[vdW-DF2] N2H4(ads) on clean Ru(0001), molecular adsorption, coverage 0.99 nm⁻²: min. d(N–Ru), adsorbate N to surface Ru = 2.30 Å